bond scission of adsorbed HN(CH₃)₂ that gives N(CH₃)₂* and H* on molybdenum (111)
functional: rev-vdW-DF2
remark: this method missed its lab check
transition-state energy relative to the adsorbed reactant: 0.75 eV
transition-state energy relative to the gas-phase reactant: -0.56 eV

reaction cyclo[CH(CH(CH3)2)CH2CH2CH(CH3)CH2CH2]* → cyclo[C(CH(CH3)2)CH2CH2CH(CH3)CH2CH2]* + H* on Ru(0001)
functional: optB88-vdW//rev-vdW-DF2
remark: the same calculation in rev-vdW-DF2 missed its lab check
transition-state energy relative to the adsorbed reactant: 1.10 eV
transition-state energy relative to the gas-phase reactant: -0.13 eV

bond scission of adsorbed RhCl(CO)₂ that gives Rh(CO)₂* and Cl* on rhodium (111)
functional: r²SCAN+rVV10//rev-vdW-DF2
remark: the same calculation in rev-vdW-DF2 missed its lab check; the slab's lower magnetic state isn't used
transition-state energy relative to the adsorbed reactant: 0.25 eV
transition-state energy relative to the gas-phase reactant: -3.88 eV